With Boltzmann equation in r²SCAN+rVV10, we obtain for alpha-quartz SiO2 (P3221) a share of the lattice thermal conductivity that is tunnelling between modes at 300 K by the Boltzmann equation in r2SCAN of 4.05 %, a ratio of the best direction's lattice thermal conductivity to the worst's at 300 K by the Boltzmann equation in r2SCAN of 2.08, a lattice thermal conductivity in its worst direction at 300 K by the Boltzmann equation in r2SCAN of 5.85 W/(m K), a mean width of the phonons, as a share of their frequency, at 300 K by the Boltzmann equation in r2SCAN of 1.52 %, a mean lattice thermal conductivity at 300 K by the Boltzmann equation in r2SCAN of 7.96 W/(m K) and a mean lattice thermal conductivity in r2SCAN with dispersion forces at 300 K in grains of 20 nm of 4.46 W/(m K). Measurements on it find a thermal conductivity of 7.69 W/(m K) (alpha-quartz, polycrystal, 298 K).
Calculations on Nd3ScO6 (R-3) with Boltzmann equation in r²SCAN yield a share of the lattice thermal conductivity that is tunnelling between modes at 300 K by the Boltzmann equation in r2SCAN of 4.77 %, a ratio of the best direction's lattice thermal conductivity to the worst's at 300 K by the Boltzmann equation in r2SCAN of 1.15, a lattice thermal conductivity in its worst direction at 300 K by the Boltzmann equation in r2SCAN of 7.59 W/(m K), a mean width of the phonons, as a share of their frequency, in r2SCAN at 300 K of 1.9 % and a mean lattice thermal conductivity in r2SCAN at 300 K of 8.32 W/(m K).
With Boltzmann equation in r²SCAN+rVV10, we obtain for AgInTe2 (I-42d) a share of the lattice thermal conductivity that is tunnelling between modes at 300 K by the Boltzmann equation in r2SCAN of 5.80 %, a ratio of the best direction's lattice thermal conductivity to the worst's at 300 K by the Boltzmann equation in r2SCAN of 1.11, a lattice thermal conductivity in its worst direction at 300 K by the Boltzmann equation in r2SCAN of 1.53 W/(m K), a mean width of the phonons, as a share of their frequency, at 300 K by the Boltzmann equation in r2SCAN of 5.02 % and a mean lattice thermal conductivity in r2SCAN with dispersion forces at 300 K of 1.58 W/(m K). In experiments on AgInTe2 (I-42d), the thermal conductivity is 0.8 W/(m K) (chalcopyrite, polycrystal, total thermal conductivity).
With Boltzmann equation in r²SCAN, we obtain for SnSr2S4 (Ama2) a share of the lattice thermal conductivity that is tunnelling between modes at 300 K by the Boltzmann equation in r2SCAN of 35.05 %, a ratio of the best direction's lattice thermal conductivity to the worst's at 300 K by the Boltzmann equation in r2SCAN of 1.28, a lattice thermal conductivity in its worst direction at 300 K by the Boltzmann equation in r2SCAN of 0.46 W/(m K), a mean width of the phonons, as a share of their frequency, at 300 K by the Boltzmann equation in r2SCAN of 6.72 % and a mean lattice thermal conductivity in r2SCAN at 300 K of 0.516 W/(m K).
Calculations on cobalt thiogallate (I-4) with Boltzmann equation in r²SCAN+rVV10 yield a share of the lattice thermal conductivity that is tunnelling between modes at 300 K by the Boltzmann equation in r2SCAN of 0.37 % and a mean width of the phonons, as a share of their frequency, at 300 K by the Boltzmann equation in r2SCAN of 0.60 %.
Calculations on NaSb (P2_1/c) with Boltzmann equation in r²SCAN yield a share of the lattice thermal conductivity that is tunnelling between modes at 300 K by the Boltzmann equation in r2SCAN of 18.77 %, a ratio of the best direction's lattice thermal conductivity to the worst's at 300 K by the Boltzmann equation in r2SCAN of 1.97, a lattice thermal conductivity in its worst direction at 300 K by the Boltzmann equation in r2SCAN of 0.53 W/(m K), a mean width of the phonons, as a share of their frequency, in r2SCAN at 300 K of 5.7 % and a mean lattice thermal conductivity in r2SCAN at 300 K of 0.717 W/(m K).
With Boltzmann equation in r²SCAN, we obtain for CdHg2MgTe4 (I-42m) a share of the lattice thermal conductivity that is tunnelling between modes at 300 K by the Boltzmann equation in r2SCAN of 10.36 %, a ratio of the best direction's lattice thermal conductivity to the worst's at 300 K by the Boltzmann equation in r2SCAN of 1.43, a lattice thermal conductivity in its worst direction at 300 K by the Boltzmann equation in r2SCAN of 0.62 W/(m K), a mean width of the phonons, as a share of their frequency, at 300 K by the Boltzmann equation in r2SCAN of 5.26 %, a mean lattice thermal conductivity at 300 K by the Boltzmann equation in r2SCAN of 0.79 W/(m K) and a mean lattice thermal conductivity in r2SCAN at 300 K in grains of 20 nm of 0.409 W/(m K).
With Boltzmann equation in r²SCAN+rVV10, we obtain for CdMgTeS (R3m) a share of the lattice thermal conductivity that is tunnelling between modes at 300 K by the Boltzmann equation in r2SCAN of 1.14 %, a ratio of the best direction's lattice thermal conductivity to the worst's at 300 K by the Boltzmann equation in r2SCAN of 1.50, a lattice thermal conductivity in its worst direction at 300 K by the Boltzmann equation in r2SCAN of 5.22 W/(m K), a mean width of the phonons, as a share of their frequency, at 300 K by the Boltzmann equation in r2SCAN of 1.35 % and a mean lattice thermal conductivity at 300 K by the Boltzmann equation in r2SCAN of 6.97 W/(m K).